Calculated properties

Within r²SCAN+rVV10//rev-vdW-DF2, the reaction Ru(Cp)* + O* → Ru(cyclo[CCHCHCHCH])* + OH* on Ru(10-11) (remark: the same calculation in rev-vdW-DF2 missed its lab check) is found to have an activation energy relative to the separately adsorbed reactants of 1.58 eV.
Within optB88-vdW//rev-vdW-DF2, the elementary step TiF₄* + AlI₃* → AlFI₃* + TiF₃* on Al-terminated Al₃Ti(110) (remark: the same calculation in rev-vdW-DF2 missed its lab check; only an estimate, as no saddle converged; further bonds break past the saddle) is found to have an activation energy relative to the separately adsorbed reactants of 2.33 eV.